the Mn-Pd-Cu compound MnPd2Cu [P4/mmm] was studied in DFT (r2SCAN), where its ε_2 at 0.5 eV excluding the intraband (Drude) term equals 5.6, its ε_2 at 0.75 eV excluding the intraband (Drude) term equals 6.0, its ε_2 at 1 eV excluding the intraband (Drude) term equals 10, its ε_2 at 1.25 eV excluding the intraband (Drude) term equals 16, its ε_2 at 1.5 eV excluding the intraband (Drude) term equals 24 and its ε_2 at 2 eV excluding the intraband (Drude) term equals 29.